Computed values

1. RaCr$_2$Bi$_2$ (space group I4/mmm), +2% biaxial strain in the (110) plane: HSE06 density of states within about 0.2 eV of the Fermi level 0.345 states/eV per atom, largest spin moment on one atom 3.954 μB
2. PbSn2Mg2Te5 (space group I4mm), +3% uniaxial strain along [110]: r2SCAN energy relative to the unstrained cell 7.937 meV/atom, uniaxial stress, positive in tension 2.604 GPa
3. C$_6$H$_8$N$_{10}$O$_{10}$ (space group P$\bar{1}$), +0.5% biaxial strain in the (001) plane: MS0 calculated smallest direct gap 2.768 eV
4. Hg$_2$SeTe (space group I2$_1$2$_1$2$_1$): MACE-MPA-0 (machine-learned potential) energy of formation -0.20 eV/atom